Task: estimate the PBE+D3 result for B2AlP2As (P3m1) (+2.4% uniaxial strain along [0001]).
Answer: strain energy 7.549 meV per atom and uniaxial stress (+ tensile, − compressive) 6.561 GPa

Q: What does PET-OMAD-S (machine-learned potential) give for BiInNi2 (Pmn21) (+3% biaxial strain in the (010) plane)?
A: The strain energy is 8.446 meV per atom and the mean in-plane normal stress in the tension-positive convention is 2.546 GPa.

Q: What does PBE+D3(BJ) give for Sn3S2Se4 (C2/m) (+0.5% biaxial strain in the (100) plane)?
A: The strain energy is 0.217 meV per atom and the mean in-plane normal stress in the tension-positive convention is 0.360 GPa.

Q: What does PET-MAD-S 1.6 (machine-learned potential) give for AlInPAs (R3m) (-2% biaxial strain in the (10-10) plane)?
A: The strain energy is 7.847 meV per atom and the mean in-plane normal stress in the tension-positive convention is -2.612 GPa.